Computed values

compound; case; theory; remark; proportion of the band due to the named motion [%]
α-cristobalite SiO2(101) with 4.9 single silanols per nm²; "band of the rock of CH3 bonded to Si (mixed with the antisymmetric Si-C stretch of CH3 bonded to Si; motion of the slab's own bonds; the 3rd highest in wavenumber of 3 such; 2 modes per cell) at the reacting site before the step O-SiMe3* + ZrCp(NMe2)3 → O-Zr(C5H5)(NMe2)2* + SiMe3(NMe2) (earlier: SiMe3(NMe2) binds at O-H and loses NMe2 as HNMe2), 1.6 nm² cell"; r²SCAN+rVV10; less sure, as it couples to atoms that were held; 51